First-principles data

crystal  symmetry  system  method  result
NpTe3  Cmcm, no. 63  -  r²SCAN+rVV10  theoretical bandgap energy 0.00 eV
CuMgVO4  Cmcm  -  HSE06  theoretical smallest valence-to-conduction band separation at the same k-point 3.04 eV; mass density 4.34 g/cm^3; decomposition energy (negative if stable) 32 meV atom⁻¹
ScIn3O6  Ia-3, no. 206  -  r2SCAN  enthalpy of formation -2.32 eV/atom
Sr2Sc2O5  Ima2, no. 46  (010) slab  r²SCAN+rVV10  surface energy 1.38 J/m^2